Simulation summary

Cs2PdAuO4 (space group Amm2, orthorhombic) by r2SCAN+D3(BJ) -> density of states within about 0.2 eV of the Fermi level 0.724 states/eV per atom
Nb5W2 (space group I4/mmm), (100) surface, 8.0 Å film by optPBE-vdW -> density of states within about 0.2 eV of the Fermi level 1.028 states/eV per atom
Au2InSn (space group Pmmn, orthorhombic), (100) facet, 8.5 Å film by r2SCAN+SOC -> density of states within about 0.2 eV of the Fermi level 0.437 states/eV per atom
Mg3Sc3Pd2Au (space group P-62m, hexagonal), (10-10) facet, 18.7 Å film by PBEsol -> density of states within about 0.2 eV of the Fermi level 0.850 states/eV per atom